Q: What does HSE06 give for Cs2KFeF6 double perovskite?
A: The calculated band gap is 5.32 eV.

Task: estimate the HSE06 with spin-orbit coupling result for CaAuSb (space group No. 194).
Answer: calculated band gap 0.00 eV

Q: What does HSE06 give for CsSO3F (space group No. 46)?
A: The calculated band gap is 7.21 eV.

Task: estimate the r²SCAN+rVV10 result for Rb4Mn3Cl4F8 (space group I4/mmm).
Answer: calculated band gap 1.99 eV

Task: estimate the GW (G₀W₀@r²SCAN) result for Rh2O3 (space group R-3c) (start: r²SCAN).
Answer: calculated band gap 1.62 eV
Measurements on it find a band gap of 1.4 eV (I).

Q: What does r2SCAN give for Heusler Rh2MnSn (space group Fm-3m)?
A: The calculated band gap is 0.00 eV.

Q: What does r2SCAN give for Ca2Co3Fe2O10 (space group C2)?
A: The calculated band gap is 0.84 eV.

Q: What does HSE06+D3 give for CuHgSeI (space group No. 51)?
A: The calculated band gap is 1.83 eV.